First-principles data

formula & case & theory & remark & Fermi contact term for ⁶⁹Ga [MHz] & anisotropic part (A∥ − a$_{iso}$)/2 of the ⁶⁹Ga hyperfine interaction [MHz] \\
\hline
wurtzite gallium(III) nitride & fluorine interstitial paired with a beryllium-on-gallium substitution, charge -1, spin 1/2, about Cs symmetry, nucleus: Ga with 4 N at 1.87 to 1.96 Å, 1.87 Å from the atom with the most spin & r2SCAN on HSE06 geometries & the isotropic part lacks core polarization; in a test radical the isotropic part was over 25% off the all-electron value & -103 & 1.47 \\